(11-21) YCuIn surface (#189) | r2SCAN (remark: on the YCu side of (11−21), C next to Cu, O to In and Y) | r2SCAN energy of CO2 fragments coadsorbed on neighboring sites -2.43 eV